formula, system, functional, minimum Ce–N interatomic distance in charge state +1 [Å], Ce dopant offset from the lattice site at q = +1 [Å], minimum Ce–N interatomic distance in charge state 0 [Å], Ce dopant offset from the lattice site at q = 0 [Å], minimum Ce–N interatomic distance in charge state -1 [Å], Ce dopant offset from the lattice site at q = -1 [Å]
alpha-silicon nitride, "point defect Ce(Si), Wyckoff position 6c, coordinated by 4 N at an average distance of 1.74 Å", r²SCAN, 2.06, 0.39, 2.10, 0.28, 2.28, 2.16